Simulation summary

Os8AlGa in P4/m, 1 + 1 superlattice
functional: r2SCAN
formation energy: 0.1 eV per atom

CaNiPdGeSi in No. 28, SL with (m, n) = (2, 2)
functional: r2SCAN
density: 6.047 g/cm³
mean distance to the nearest neighbour: 2.501 Å
lattice constant a: 5.855 Å
lattice constant b: 9.669 Å
lattice constant c: 5.936 Å
mean distance from Ni to its 4 nearest neighbours: 2.335 Å

MgLaGa₄ in No. 216
functional: HSE06
calculated band gap: 0.0 eV

HfFe₂Al in No. 225
functional: r2SCAN
formation energy: -0.2 eV per atom